{"formula": "amorphous InGaZnO4 (cooled at 3 K/ps)", "case": "O atom (bonded to 2 In and 1 Ga; 3.09 Å from the defect) at interstitial H (charge +1; as a hydroxyl; nearest metals Zn at 2.6 Å, Ga at 2.6 Å, Zn at 2.7 Å, In at 2.8 Å and In at 3.2 Å)", "xc": "LAK on r2SCAN geometries", "remark": "such values missed their lab check; a learned potential made the glass; includes a lasting rearrangement of the glass", "¹⁷O quadrupolar coupling constant C_Q [MHz]": 4.47}